BaPd2Sn (R-3m) by AM05 => c13 25.22 GPa, c33 78.31 GPa, c44 14.00 GPa, VRH Poisson's ratio 0.316, longitudinal acoustic velocity (polycrystalline average) 3.454 km/s, v_t (polycrystal) 1.792 km/s